1. CH2OH/Ni2Al3(10-11) (Al-terminated): rev-vdW-DF2 shortest bond from adsorbate C to surface Al 2.06 Å, shortest bond from adsorbate O to surface Al 1.96 Å, C-H bond length within the adsorbate 1.10 Å, C-O bond length within the adsorbate 1.51 Å, O-H bond length within the adsorbate 0.98 Å